Computed values

FeNi4In5 (P4/mmm)
functional: MACE-MPA-0 (machine-learned potential)
shear modulus (VRH average): 33.49 GPa
E_VRH: 91.22 GPa
elastic stiffness coefficient c11: 130.7 GPa
elastic stiffness coefficient c12: 100.7 GPa
elastic stiffness coefficient c13: 100.6 GPa
elastic stiffness coefficient c33: 125.9 GPa